When an As dangling bond (backed by two Ga and one As) with O in place of the As near the interface of Al2O3 on As-terminated GaAs(001) (1.2 Å into the GaAs from interface 2, the lower As-terminated (001) face of GaAs against Al2O3) is calculated with TASK (remark: one site in one model; shallow levels aren't counted), the thermodynamically stable charge state for E_F at the GaAs valence band maximum is -1 e and the thermodynamically stable charge state at E_F = E_CBM in GaAs is -2 e.